Calculated properties

| Formula | Space group | Case | Method | Result | expt. |
|---|---|---|---|---|---|
| YMn2Ge2 | I4/mmm | - | BEEF-vdW | density of states N(E) averaged over approximately EF ± 0.4 eV 0.609 states/eV per atom; DOS spin polarization near EF -19.00 %; max. atomic spin moment ms 2.236 μ_B | ordered moment 2.95 μB (for Mn) |
| V8TeSe3 | I4mm | - | r2SCAN+D3(BJ) | density of states N(E) averaged over approximately EF ± 0.4 eV 0.758 states/eV per atom; maximum zone-centre vibrational frequency of the computational cell 333.7 cm-1; energy of mixing ΔE_mix (reference states: V2Se and V2Te, both in space group P4/nmm) 3.680 meV per atom | - |
| InPdHf4 | P2/m | - | LDA | density of states N(E) averaged over approximately EF ± 0.4 eV 0.802 states/eV per atom | - |
| AuZn5Pt2 | I4/mmm | - | r2SCAN | density of states N(E) averaged over approximately EF ± 0.4 eV 0.259 states/eV per atom; maximum zone-centre vibrational frequency of the computational cell 192.4 cm-1; energy of mixing ΔE_mix (reference states: PtAu3 and PtZn3, both in space group P4/mmm) -144.6 meV per atom | - |
| V6CN5 | Amm2 | - | N12 | density of states N(E) averaged over approximately EF ± 0.4 eV 0.212 states/eV per atom | - |
| GeIn4STe6 | P-3m1 | on the lattice of GeAs4STe6 | LDA | density of states N(E) averaged over approximately EF ± 0.4 eV 0.371 states/eV per atom | - |
| AlAuZr | P-6m2 | - | HSE06 | density of states N(E) averaged over approximately EF ± 0.4 eV 0.249 states/eV per atom; Voigt–Reuss–Hill shear modulus 81.59 GPa; VRH Young's modulus 204.1 GPa; C11 260.1 GPa; C12 104.8 GPa; C13 79.40 GPa | - |
| Zn2Ni2PtCoTi2 | C222 | - | WC | density of states N(E) averaged over approximately EF ± 0.4 eV 0.538 states/eV per atom | - |
| Ti4As4Te3Se | C2 | - | LDA | density of states N(E) averaged over approximately EF ± 0.4 eV 0.245 states/eV per atom | - |
| Zn3Pt2Sc | Cmmm | - | HSEsol | density of states N(E) averaged over approximately EF ± 0.4 eV 0.418 states/eV per atom | - |
| NiCu5Pt2 | I4/mmm | - | PBEsol | density of states N(E) averaged over approximately EF ± 0.4 eV 0.883 states/eV per atom; Voigt–Reuss–Hill shear modulus 69.87 GPa; VRH Young's modulus 188.4 GPa; maximum zone-centre vibrational frequency of the computational cell 261.9 cm-1; energy of mixing ΔE_mix (reference states: PtNi3 and PtCu3, both in space group Pm-3m) 22.98 meV per atom; νH 0.348 | - |
| Sn4Ge2Si3C3 | P1 | - | HSE06 | density of states N(E) averaged over approximately EF ± 0.4 eV 0.075 states/eV per atom; energy of mixing ΔE_mix (reference states: Ge2SiC and Sn2SiC, both in space group R3m) 18.84 meV per atom | - |
| Ge3Si2C | Imm2 | - | PBEsol | density of states N(E) averaged over approximately EF ± 0.4 eV 0.072 states/eV per atom | - |
| Pt2PdTeS5 | Cm | - | LDA | density of states N(E) averaged over approximately EF ± 0.4 eV 0.264 states/eV per atom | - |
| Ag2CdSe4 | I41/a | - | PBEsol | density of states N(E) averaged over approximately EF ± 0.4 eV 0.361 states/eV per atom | - |
| ScZrRuPt | I-4m2 | - | PBEsol | density of states N(E) averaged over approximately EF ± 0.4 eV 0.704 states/eV per atom | - |
| CuLi3Ni8 | P-3m1 | - | r2SCAN+rVV10 | density of states N(E) averaged over approximately EF ± 0.4 eV 0.869 states/eV per atom; DOS spin polarization near EF -65.14 %; max. atomic spin moment ms 0.658 μ_B; energy of mixing ΔE_mix (reference states: Ni2Cu and Ni2Li, both in space group P-3m1) -19.57 meV per atom | - |
| SnIn4 | C2/m | - | HSE12 | density of states N(E) averaged over approximately EF ± 0.4 eV 0.403 states/eV per atom | - |
| CrV5 | Cmmm | - | LDA | density of states N(E) averaged over approximately EF ± 0.4 eV 1.397 states/eV per atom | - |
| ZnMn4Hf | F-43m | - | PBEsol+SOC | density of states N(E) averaged over approximately EF ± 0.4 eV 1.269 states/eV per atom | - |
| RuVNb | Cm | - | r2SCAN | density of states N(E) averaged over approximately EF ± 0.4 eV 0.851 states/eV per atom; maximum zone-centre vibrational frequency of the computational cell 315.9 cm-1; energy of mixing ΔE_mix (reference states: V2Ru and Nb2Ru, both in space group I4/mmm) 42.08 meV per atom | - |
| Sn3Mg3S4Se2 | P3m1 | - | PBEsol | density of states N(E) averaged over approximately EF ± 0.4 eV 0.111 states/eV per atom; Voigt–Reuss–Hill shear modulus 30.19 GPa; VRH Young's modulus 78.03 GPa; C11 90.74 GPa; C12 34.03 GPa; C13 53.96 GPa | - |
| InAg2La | Fm-3m | - | LDA+U | density of states N(E) averaged over approximately EF ± 0.4 eV 0.453 states/eV per atom | - |
| MoTiW2Te8 | P-6m2 | +0.75% axial strain in the [11-20] direction | r2SCAN+SOC | density of states N(E) averaged over approximately EF ± 0.4 eV 0.219 states/eV per atom | - |